Calculated properties

## monoclinic hafnium(IV) oxide, Y–Ta complex (YHf–TaHf), most stable configuration of each charge state
r²SCAN results
remark: not checked against measurements
defect relaxation volume for q = 0: 3.5 Å3
strain derivative of the formation energy in charge state 0 under tensile biaxial strain in the (001) plane: -59 meV/%
∂E_form/∂ε for [100] uniaxial loading with free lateral relaxation, tensile strain positive, charge 0: -21 meV/%